Computed values

ωB97X-D3(BJ) gives the gas-phase ligand-exchange reaction Hf(CH3O)4 + SiH3N(CH3)2 → Hf(N(CH3)2)(CH3O)3 + SiH3OCH3 a reaction entropy at 298 K and 1 bar of 13.9 J/(mol K) and a zero-point contribution to the reaction enthalpy of -0.7 kJ/mol. ωB97X-D3(BJ) predicts that the gas-phase protolysis SiH(N(CH3)2)(OCH3)2 + CH3OH → Si(N(CH3)2)(OCH3)3 + H2 has a reaction entropy at 298 K and 1 bar of -50.4 J/(mol K) and a zero-point contribution to the reaction enthalpy of -17.6 kJ/mol. ωB97X-D3(BJ) (ωB97X-V for some structures) gives the gas-phase reaction Ru(C2H5)Cp(CO)2 + Si(OH)3(Si(OH)3) → Ru(Si(OH)3)(C2H5)(CO)2 + Si(OH)3(cyclo[CHCHCHCHCH]) (second reactant: a molecular model of an oxygen vacancy, which is an Si-Si bond; surface modeled: silica) a reaction entropy at 298 K and 1 bar of 10.6 J/(mol K) and a zero-point contribution to the reaction enthalpy of -7.9 kJ/mol. ωB97X-D3(BJ) predicts that the gas-phase reaction Si(CH3)3(NHSi(CH3)3) + Si(NH2)(OSiH3)3 → Si(CH3)3(NH2) + Si(CH3)3(NHSi(OSiH3)3) (second reactant: a molecular model of an amino group on oxide; surface modeled: silicon oxynitride) has a reaction entropy at 298 K and 1 bar of -8.9 J/(mol K) and a zero-point contribution to the reaction enthalpy of 0.0 kJ/mol. ωB97X-D3(BJ) gives the gas-phase oxygen transfer MoCp2 + N2O → MoOCp2 + N2 a reaction entropy at 298 K and 1 bar of -10.5 J/(mol K). ωB97X-D3(BJ) gives the gas-phase reaction HfCpCl3 + Si(CH3)(OSiH3)3 → Hf(CH3)CpCl2 + SiCl(OSiH3)3 (second reactant: a molecular model of a methyl; surface modeled: a low-k organosilicate) a reaction entropy at 298 K and 1 bar of 13.6 J/(mol K). ωB97X-D3(BJ) predicts that the gas-phase protolysis W(CH3O)2F4 + CH3OH → W(CH3O)3F3 + HF has a reaction entropy at 298 K and 1 bar of -13.8 J/(mol K) and a zero-point contribution to the reaction enthalpy of -6.4 kJ/mol. ωB97X-D3(BJ) gives the gas-phase formation of In(CH3)(NH2)2 and CH4 from In(CH3)2(NH2) and NH3 by protonolysis a reaction entropy at 298 K and 1 bar of -8.8 J/(mol K) and a zero-point contribution to the reaction enthalpy of -0.5 kJ/mol. ωB97X-D3(BJ) gives the gas-phase ligand exchange Pt(CH3)2(cod) + SiH2Cl2 → PtH(CH3)(cod) + SiHCl2CH3 (cod: 1,5-cyclooctadiene) a reaction entropy at 298 K and 1 bar of 16.8 J/(mol K) and a zero-point contribution to the reaction enthalpy of -0.1 kJ/mol. PBE0-D3(BJ) predicts that the gas-phase reaction In(Me-amd) + H2O → In(OH) + HMe-amd (Me-amd: N,N'-dimethylacetamidinato) (remark: not checked against measurements) has a reaction entropy at 298 K and 1 bar of 20 J/(mol K). ωB97X-D3(BJ) predicts that the gas-phase protolysis SiHCl3 + PH3 → PH2SiCl3 + H2 has a reaction entropy at 298 K and 1 bar of -22.1 J/(mol K) and a zero-point contribution to the reaction enthalpy of -11.8 kJ/mol. ωB97X-D3(BJ) gives the gas-phase formation of Sn(NH2)4 and HCl from Sn(NH2)3Cl and NH3 by protonolysis a reaction entropy at 298 K and 1 bar of -15.5 J/(mol K) and a zero-point contribution to the reaction enthalpy of -8.9 kJ/mol. ωB97X-D3(BJ) predicts that the gas-phase formation of CH3SiCl(CH3)PH2 and CH4 from SiCl(CH3)3 and PH3 by protonolysis has a reaction entropy at 298 K and 1 bar of -1.2 J/(mol K) and a zero-point contribution to the reaction enthalpy of 5.2 kJ/mol. ωB97X-D3(BJ) gives the protolysis RuOF4 + (CH3)3CNH2 → RuO((CH3)3CNH)F3 + HF (gas phase) a reaction entropy at 298 K and 1 bar of -25.5 J/(mol K) and a zero-point contribution to the reaction enthalpy of -6.4 kJ/mol. ωB97X-D3(BJ) gives the homogeneous gas-phase reaction of the Ta(N(CH3)2)5 precursor with Si2H6 (silylated product Ta(N(CH3)2)4(SiH3), byproduct SiH3N(CH3)2) a reaction entropy at 298 K and 1 bar of 32.9 J/(mol K) and a zero-point contribution to the reaction enthalpy of 2.6 kJ/mol. ωB97X-D3(BJ) gives the gas-phase abstraction Rh(MeCp)(chd) + O → Rh(cyclo[C(CH2)CHCHCHCH])(chd) + OH (chd: 1,3-cyclohexadiene) a reaction entropy at 298 K and 1 bar of 24.8 J/(mol K) and a zero-point contribution to the reaction enthalpy of -14.3 kJ/mol.